First-principles data

Calculations on AgCuIn2Te4 in I-42m with r²SCAN+rVV10 yield a density of 5.99 g/cm³ and a cohesive energy of 3.13 eV/atom.
Calculations on L12 Pt3Zr in Pm-3m, #221 with r2SCAN yield a density of 17.27 g/cm³, an energy above competing phases of 14 meV/atom, a cohesive energy of 6.79 eV/atom and a states at Fermi level of 0.11 per eV per atom.
With r²SCAN+rVV10, we obtain for orthorhombic Bi2Zr in Pnma, #62 a density of 10.59 g/cm³, a cohesive energy of 4.02 eV/atom and a states at Fermi level of 0.20 per eV per atom.
Calculations on monoclinic vanadium(II) oxide in C2/m, #12 with r2SCAN yield a density of 5.41 g/cm³, an energy above competing phases of 32 meV/atom, a cohesive energy of 5.99 eV/atom and a states at Fermi level of 0.39 per eV per atom. Experiment gives VO (cubic, Fm-3m) a cohesive energy of 6.1555 eV per atom (0 K). Experiment gives VO (cubic, defect NaCl type, Fm-3m) a density of 5.76 g/cm³.
With r2SCAN, we obtain for rhombohedral PtRu3 in R-3m, #166 a density of 14.81 g/cm³, an energy above competing phases of 32 meV/atom and a states at Fermi level of 1.09 per eV per atom.
Calculations on Sr4CaO5 in C2/m with r2SCAN yield a density of 4.74 g/cm³, an energy above competing phases of 19 meV/atom and a cohesive energy of 5.34 eV/atom.
With r2SCAN, we obtain for cubic Ru3ZrC in Pm-3m, #221 a density of 9.99 g/cm³, an energy above competing phases of 30 meV/atom, a cohesive energy of 6.81 eV/atom and a states at Fermi level of 0.27 per eV per atom.
With r2SCAN, we obtain for triclinic Nb8Ag5O24 in P1, #1 a density of 5.91 g/cm³, an energy above competing phases of 32 meV/atom, a cohesive energy of 5.83 eV/atom and a states at Fermi level of 0.18 per eV per atom.